Calculated properties

tetragonal AgCd2BO4 (#121) by hybrid DFT (HSE06) => computed E_gap 1.4 eV
rhombohedral LiRhS2 (#166) by DFT (r2SCAN) => computed E_gap 1.1 eV